First-principles data

Formula, Symmetry, Case, Functional, Remark, Result
reaction MoO2(acac)2(g) + 3/4 Al(CH3)3(g) → Mo(s) + 3/4 Al(acac)(CH3)2(g) + 1/2 CH2CCHCCH(g) + 9/2 HCHO(g), -, acac: acetylacetonate, optB88-vdW//rev-vdW-DF2, "this method missed its lab check, putting depositions too far uphill", electronic reaction energy 7.03 eV; reaction free energy with each gas at 1 bar (200 °C) 3.54 eV; reaction free energy with each gas at 1 bar (300 °C) 2.91 eV; reaction free energy with each gas at 1 bar (400 °C) 2.28 eV
InAl3As4, #215, "Ru_{In} defect, chemically ordered alloy", r2SCAN with HSE06 band edges, less sure for a partly filled d or f shell; a charge may not be stable, transition level above valence band (-1/-2) 1.90 eV; transition level below conduction band (-1/-2) 0.26 eV